First-principles data

Crystal	Symmetry	Case	Theory	Remark	Result
Ir3Cu4Al3(100)	#10	22.5 Å film	HSE06	doubtful: the cells may differ in a second way, such as a distortion that only some of them made, so their differences needn't come from the stated change	density of states within about 0.2 eV of the Fermi energy 0.343 states/eV per atom
BaCaNi(010)	#11	8.3 Å film	PBEsol	-	work function φ 2.52 eV
Pt5S2Se3Te5	P3m1	P substituting for Te (site 4 of 5), 1 in 15	rVV10	-	density of states within about 0.4 eV of the Fermi energy 0.339 states/eV per atom
YInSe3	#156	isolated sheet, 1 layer	r2SCAN+D3(BJ)	doubtful	E_vac − E_VBM 7.09 eV
MgCd5Se2Te4	#156	As incorporated on the Te sublattice (site 3 of 4), 1 in 12	HSE06	-	substitutional energy 2.17 eV
titanium monotelluride (TiTe)	#129	isolated sheet, 4 layers	HISS	-	density of states within about 0.2 eV of the Fermi energy 0.391 states/eV per atom
Fr2KAgF6	#225	neutral F vacancy, 30-atom cell, from the pure elements	PBEsol	-	E_f 1.46 eV
Ga5AlN6	#21	-	HSE06	-	calculated maximum gap around the Fermi energy 3.418 eV; calculated E_LUMO − E_HOMO 3.418 eV